Calculated properties

CdMnTi2O6 (R3, No. 146), +1.5% (0001) biaxial strain; DFT-PBE; largest spin moment on one atom 4.033 μB; energy relative to the unstrained cell 5.209 meV/atom; mean in-plane stress, positive in tension 4.914 GPa